Computed values

| Compound | Space group | System | Functional | Formation energy without structural relaxation [eV] |
|---|---|---|---|---|
| trigonal Ca2MgO3 | #164 | neutral V_Mg, Mg-rich | r²SCAN | 10.24 |